First-principles data

We ran HSE06 hybrid DFT on ordered Ga0.2Al0.8As0.4Sb0.6 in I-4m2, #119 and found that its computed E_gap is 1.58 eV.

We ran HISS on CoNi4 in I4/m (+3% shear strain between [110] and [001]) and found that its DOS within ~0.2 eV of E_F is 0.252 states/eV per atom, its spin polarization around the Fermi energy is -22.02 % and its largest local spin magnetic moment μ_spin is 2.229 Bohr magnetons.

When HfTiRuCo in P4mm, #99 is calculated with TM, the volume per atom is 14.8 Å^3/atom.

We ran PBEsol+DMFT on infinite-layer SrCuO2 in P4/mmm (-0.75% uniaxial strain along [001]) and found that its computed E_gap is 0.00 eV. In experiments on unstrained SrCuO2 (phase not stated), the optical gap is 1.8 eV (charge-transfer gap).

When MnGeTe4 in C2/m, #12 is calculated with HSE06 hybrid DFT, the DOS within ~0.2 eV of E_F is 0.452 states/eV per atom, the spin polarization around the Fermi energy is 28.23 % and the largest local spin magnetic moment μ_spin is 3.979 Bohr magnetons.

When Mn13Fe3 in Amm2, #38 (ε_biax = +2.4% in the (100) plane) is calculated with r2SCAN meta-GGA (remark: doubtful: it relaxed to a cell whose proportions differ from the given one's by over 8%), the DOS within ~0.4 eV of E_F is 0.724 states/eV per atom, the spin polarization around the Fermi energy is -54.77 %, the largest local spin magnetic moment μ_spin is 3.809 Bohr magnetons, the strain-induced change in total energy is 1.228 meV per atom and the mean in-plane normal stress in the tension-positive convention is -1.066 GPa.

When ordered ZnS0.75Te0.25 in R3m, #160 (at p = 2 GPa) is calculated with PBE0, the computed minimum direct energy gap is 1.899 eV.

When ordered Fe3Sn0.5Si0.5 in R-3m, #166 is calculated with BEEF-vdW (remark: doubtful: it includes the strain energy of another functional's geometry), the ΔE_f is -0.07 eV/atom.